crystal  space group  system  experiment  theory  remark  result
Y₆RuIn₂  P31m, No. 157  tin dopant on an indium site (SnIn), 1-in-6 replacement  -  DFT (r2SCAN)  -  energy of substitution -0.92 eV
Ga₂Al₂BAs₅  Cm, No. 8  neutral antisite aluminum on the arsenic sublattice (AlAs) (site 4 of 5), simulation box of 30 atoms  -  DFT (r2SCAN)  -  maximum change in position of a host atom 0.196 Å
HfTi4C5  R-3m  neutral C vacancy (site 3 of 3), 40-atom cell  -  DFT (r2SCAN)  -  D(E) averaged from about 0.4 eV below to about 0.4 eV above E_F 0.187 states/eV per atom
VIn₇Se₈  P6̄m2, No. 187  closely spaced impurity pair  -  HSE06+D3(BJ)  doubtful: it includes the strain energy of another functional's geometry  pair binding energy (negative = bound) 1.810 eV
VO₂ (110)  Cmcm, No. 63  4.7 Å thick layer  VO2 (P21/c): work function = 4.81 eV  PBEsol+SOC  -  work function 5.76 eV
SrIr₂Zn  R3̄m, No. 166  platinum dopant on an iridium site (PtIr), 1-in-16 replacement  -  PET-OMat-S (machine-learned potential)  -  energy of substitution -0.58 eV
quartz-type GeO₂  -  cadmium dopant on a germanium site (CdGe), 11.1% Cd-doped  undoped GeO2 (hexagonal, quartz type, P3121): band gap = 6.6 eV  DFT (r2SCAN)  -  computed width of the largest electronic gap close to E_F 2.649 eV; computed HOMO-LUMO gap 0.497 eV
Pd₃As  P1, No. 1  phosphorus dopant on an arsenic site (PAs), 1-in-8 replacement  -  DFT (r2SCAN)  -  energy of substitution -0.38 eV
La₂ZnSi  P2₁/m, No. 11  neutral carbon at an interstitial site (Cᵢ), 32-atom simulation cell, with respect to the elemental phases  -  DFT-PBEsol  -  energy of formation 0.71 eV
Ba₄Rh₂AgAuN₂  I4/mmm, No. 139  -  -  optB88-vdW  -  volume 25.9 Å3/atom
MgCd₂S₃ (010)  Cmc2₁, No. 36  3.5 Å thick layer  -  optPBE-vdW  doubtful: it includes the strain energy of another functional's geometry  surface energy γ 0.44 J/m^2
ordered Zr₀.₅Ti₀.₅Fe (110)  P4/mmm, No. 123  8.5 Å thick layer  -  DFT (r2SCAN)  -  D(E) averaged from about 0.2 eV below to about 0.2 eV above E_F 0.856 states/eV per atom
ScTe4  P4/mcc  (100) surface, 12.6 Å film  -  OFR2  -  CBM depth below vacuum 4.57 eV
HfZrS₂Se₂  P2/m, No. 10  neutral native hafnium interstitial (Hfᵢ), 24-atom simulation cell, with respect to the elemental phases  -  DFT (LDA)  doubtful: it includes the strain energy of another functional's geometry  energy of formation -2.02 eV
Mn₃P (001)  Cmcm, No. 63  3.4 Å thick layer  -  DFT (r2SCAN)  not the ground state  D(E) averaged from about 0.2 eV below to about 0.2 eV above E_F 0.485 states/eV per atom; spin polarization near the Fermi level -2.56 %; maximum site-projected spin moment 3.922 Bohr magnetons
Ni₂AgCu₅  Pmm2, No. 25  -  -  DFT (r2SCAN)  -  a-axis lattice constant 2.599 Å; b 3.489 Å; c-axis lattice parameter 10.49 Å; mass density 9.482 g cm⁻³; average nearest-neighbor distance ⟨d_NN⟩ 2.496 Å; smallest interatomic separation 2.464 Å
FeCo₄Al₃  P4/mmm, No. 123  -  -  DFT-PBEsol  -  D(E) averaged from about 0.2 eV below to about 0.2 eV above E_F 0.441 states/eV per atom; spin polarization near the Fermi level 22.87 %; Voigt–Reuss–Hill shear modulus 108.4 GPa; Young's modulus (Voigt–Reuss–Hill average) 275.0 GPa; c11 293.8 GPa; c12 144.8 GPa
SbAsO₃  -  neutral missing antimony atom (VSb) in a sheet, simulation box of 30 atoms  -  r²SCAN+D3(BJ)-ATM  doubtful  CBM depth below vacuum 5.75 eV
MoCoNi₂Si₅  I4̄m2, No. 119  rhenium dopant on a molybdenum site (ReMo), 1-in-5 replacement  -  DFT-PBEsol  -  D(E) averaged from about 0.4 eV below to about 0.4 eV above E_F 0.467 states/eV per atom
Ca₅Ir₃O₁₂  P6̄2m, No. 189  cobalt dopant on an iridium site (CoIr), 1-in-6 replacement  -  DFT-PBEsol  doubtful: the cells may be in different spin or electronic states, so their differences needn't come from the stated change  energy of substitution 0.13 eV
Ga₂Al₂PAs₃  Pmm2, No. 25  -  -  DFT (r2SCAN)  -  a-axis lattice constant 3.978 Å; b 7.956 Å; c-axis lattice parameter 5.611 Å
La₃Pd₂Au₃  Cmcm, No. 63  -  -  r²SCAN+SOC  doubtful: it includes the strain energy of another functional's geometry  formation energy from the elements -0.91 eV per atom
ThCd₂ (112̄0)  P6/mmm, No. 191  5.0 Å thick layer  -  HISS  -  computed band gap 0.00 eV
ScNiP  Pnma  (001) surface, 14.0 Å film  -  DFT (r2SCAN)  -  D(E) averaged from about 0.2 eV below to about 0.2 eV above E_F 0.453 states/eV per atom